Ga3CoV4 (P-4m2) was studied in r²SCAN (remark: the magnetic order is undecided), where its magnetization M equals 0.1 Bohr magnetons per atom.

Within r2SCAN+rVV10, VAu2Sb (Pmma) (remark: the magnetic order is undecided) is found to have a magnetization M of 0.1 Bohr magnetons per atom.

GaNiMn2 (P4/nmm) was studied in r²SCAN, where its magnetization M equals 0.0 Bohr magnetons per atom.

NiP2Se7 (C2/m) was studied in r2SCAN+rVV10, where its magnetization M equals 0.0 Bohr magnetons per atom.

CsSi (cesium monosilicide) (P-43n) was studied in r²SCAN, where its magnetization M equals 0.0 Bohr magnetons per atom.

Within r²SCAN, RuCu2O5 (Cc) is found to have a magnetization M of 0.0 Bohr magnetons per atom.

Within r²SCAN, HgNa2SiO4 (Pc) is found to have a magnetization M of 0.0 Bohr magnetons per atom.

ordered Sn0.5Ge0.5Te (R-3m) was studied in r2SCAN+rVV10, where its magnetization M equals 0.0 Bohr magnetons per atom.